Computed values

At the r²SCAN level, the (110) surface plane of beta-zinc tetraborate (BO termination above 3 O) shows a surface energy γ of 0.63 J/m2.
At the r²SCAN level, orthorhombic Cu3Ba2O5 in Cmmm, orthorhombic shows a magnetic moment of 0.00 Bohr magnetons per atom.
According to r2SCAN with HSE06 band edges, Mg on Ga's site in inverse spinel MgGa2O4 in Imma (site 4a at 0 0 0) (remark: further charges may be stable) has a full width at half maximum of the emission band at 300 K for electron capture at charge 0 of 0.69 eV.
At the r²SCAN level, a random substitutional alloy of Sc0.75V0.25B2 in P6/mmm, hexagonal shows a V/N of 9.4 Å3/atom.
At the HSE06 level, the (100) surface plane of monoclinic silver tetrachloroaurate in C2/c, monoclinic (Cl termination above Cl and AgAu, from the bulk band edges) shows an E_vac − E_CBM of 5.88 eV.
According to r2SCAN with HSE06 band edges, Zn-site Li in orthorhombic ZnMgS2 in Pmc2_1, orthorhombic has an ε(−1/0) − Ev of 0.78 eV and an Ec − ε(−1/0) of 3.10 eV.
According to r²SCAN, the (11-20) surface plane of rhombohedral RhBa4O6 in R-3c, rhombohedral (2 Ba termination above 2 O) has a μ_loc (topmost Rh atoms) of 0.49 μ_B.
According to r²SCAN, the (10-10) surface of BaSiF6 in R-3m (ending in F (out of 3 F) over 2 F (out of 3 F) and BaSi, from the bulk band edges) has an E_vac − E_CBM of 0.57 eV.
At the r2SCAN with HSE06 band edges level, F on S's site in Cu3PS4 in Pmn21 (site 4b at 0.24 0.67 0.62, in the growth that favours it most) shows a formation energy for EF in the middle of the band gap of 1.40 eV.
At the r2SCAN with HSE06 band edges level, Sb-site Sn in half-Heusler PtScSb (at the chemical potential limit most favorable to the defect) (remark: Its formation energy is below zero at every Fermi level, so either the crystal takes up this defect in bulk, or a competing phase that would limit it isn't listed) shows a formation energy for EF in the middle of the band gap of -0.77 eV.
At the r²SCAN level, the (110) surface plane of Z phase (NbCrN) (NbCrN termination above NbCrN) shows a displacement of surface chromium atoms away from the middle of the slab of -0.09 Å, a displacement of surface niobium atoms away from the middle of the slab of -0.07 Å and a displacement of surface nitrogen atoms away from the middle of the slab of 0.22 Å.
At the r2SCAN+U+rVV10 level, monoclinic TiPaCl6 in C2/m, monoclinic shows an E_hull of 33 meV per atom, a ρ of 3.78 g/cc and a ΔEf with SOC of -2.048 eV/atom.
At the HSE06 level, the (100) surface plane of monoclinic Ga4InAgTe8 in C2, monoclinic (Te (out of GaTe2) termination above GaTe (out of GaTe2) and Te, from the bulk band edges) shows an E_vac − E_CBM of 4.59 eV.
According to HSE06, Sr-site La in tetragonal Au2SrS2 in I4_1/amd, tetragonal (remark: further charges may be stable) has an ε(−1/+1) − Ev of 2.39 eV and an Ec − ε(−1/+1) of 0.04 eV.
According to HSE06, the (100) surface plane of monoclinic Nb3K2O5Cl7 in C2/c, monoclinic (K termination above 3 Cl, from the bulk band edges) has an E_vac − E_CBM of 4.23 eV.
At the HSE06 level, a random substitutional alloy of BN0.031As0.969 in F-43m, cubic shows a calculated band gap of 1.88 eV.
According to DD-RSH-CAM, the H interstitial in cubic Hg3MgS4 in P-43m, cubic has an ε(0/+1) − Ev of 1.71 eV and an Ec − ε(0/+1) of 0.00 eV.
According to r²SCAN, a random substitutional alloy of Sr0.35Ca0.65MoO4 in I4_1/a, tetragonal has a V/N of 13.5 Å3/atom.
According to r2SCAN+rVV10 with HSE06 band edges, Br on Te's site in BiSiTe3 in P-31m (in the growth that favours it most) has a defect formation energy ΔHD,q (q = +1, EF = EV) of 0.14 eV and a defect formation energy ΔHD,q (q = -1, EF = EV) of 1.82 eV.
According to r2SCAN with HSE06 band edges, interstitial Mg in wadsleyite (dimagnesium silicate) in Imma, orthorhombic (remark: further charges may be stable) has a 300 K emission peak width (FWHM) for capture of a VBM hole by the 0 charge state of 1.03 eV.
At the r2SCAN+rVV10 with HSE06 band edges level, F-site S in monoclinic C8H4F3N in P2_1/c, monoclinic (crystallographic site 4e, x/a = 0.2, y/b = 0.61, z/c = 0.25) shows a zero-phonon line for hole capture in charge state -1 of 2.76 eV, a relaxation energy for hole capture in charge state -1 of 0.32 eV, a mean phonon energy of the q → q + 1 hole-capture transition with q = -1 of 98 meV, a classical hole capture barrier (q = -1) of 4.58 eV, a peak emission energy Eem for hole capture at charge -1 (if radiative) of 2.44 eV and a 300 K emission peak width (FWHM) for capture of a VBM hole by the -1 charge state of 0.43 eV.
According to r2SCAN with HSE06 band edges, Mn on Mg's site in SrMgP3O2N5 in P21/c has a zero-phonon transition energy for electron capture by the q = +1 defect of 4.16 eV, a reorganisation energy λ for electron capture by a centre of charge +1 of 1.08 eV, an average phonon energy ⟨ħω⟩ for electron trapping at a defect of charge +1 of 84 meV, a lower limit of the Huang-Rhys parameter for electron capture at q = +1 of 12.8, a configuration-coordinate crossing-point barrier for electron capture by the +1 charge state of 2.21 eV and a luminescence band maximum for radiative capture of an electron by the defect with charge +1 of 3.08 eV.
According to HSE06, the (101) surface of BaAg2SiSe4 in I-42m (ending in half a plane of Ba over Se, from the bulk band edges) has an ionization potential of 3.51 eV.
According to r²SCAN, the (100) surface plane of orthorhombic Yb2Ge in Pnma, orthorhombic (Yb termination above 2 Ge) has a vacuum work function of 2.82 eV.
According to r2SCAN with HSE06 band edges, Sm-site Y in monoclinic samarium(III) iodate in P2_1/c, monoclinic (reservoirs: phases into which the host would decompose) (remark: further charges may be stable) has a defect formation energy ΔHD,q (q = 0, EF = EV) of 0.05 eV.
At the r2SCAN+U level, a random substitutional alloy of Mn0.25Mo0.75O2 in P4_2/mnm, tetragonal shows a ΔH_mix of -21.2 meV per atom, a ΔH_mix/[x(1 − x)] of -0.339 eV per shared site, a net spin magnetic moment per atom of 0.75 Bohr magnetons per atom, a ρ of 5.79 g/cc and a volume in excess of the Vegard's law prediction of 2.8 %.
According to r²SCAN, the (001) surface plane of orthorhombic CuMg2 in Fddd, orthorhombic (2 Mg termination above Mg) has a vacuum work function of 3.93 eV.
At the r2SCAN with HSE06 band edges level, Al on Li's site in LiAlGe in F-43m (in the growth that favours it most) (remark: further charges may be stable) shows a defect formation energy ΔHD,q (q = +2, EF = EV) of 0.96 eV, a defect formation energy ΔHD,q (q = +1, EF = EV) of 1.33 eV and a defect formation energy ΔHD,q (q = 0, EF = EV) of 1.73 eV.
At the r²SCAN level, the (0001) surface plane of trigonal PdLaSbO6 in P-31c, trigonal (half a plane of La termination above 3 O, from the bulk band edges) shows an E_vac − E_CBM of 2.31 eV.
According to r2SCAN+rVV10 with HSE06 band edges, a K-site vacancy in orthorhombic NaKTe in Pnma, orthorhombic (remark: further charges may be stable) has an ε(−1/0) − Ev of 0.68 eV and an Ec − ε(−1/0) of 2.22 eV.
According to r²SCAN, the (0001) surface of EuC6 in P63/mmc (ending in Eu over 6 C) has a vacuum work function of 2.91 eV.
According to r2SCAN+rVV10, the (010) surface plane of monoclinic tin(II) methylphosphonate in P2_1/c, monoclinic (H termination above H and C, from the bulk band edges) has an E_vac − E_CBM of 1.72 eV.